Simulation summary

* Ti4Si3GeTe4 (space group #121): LDA (remark: doubtful: it includes the strain energy of another functional's geometry) energy of mixing from TiGeTe and TiSiTe in the P4/nmm structure 4.941 meV/atom